Simulation summary

Task: estimate the r2SCAN+U result for CoSnO3 (R-3).
Answer: shortest Sn–O distance 2.04 angstrom and shortest Co–O distance 2.06 angstrom

Task: estimate the r²SCAN result for WNi2Pt (I-4m2).
Answer: shortest Ni–Pt distance 2.58 angstrom and shortest W–Ni distance 2.58 angstrom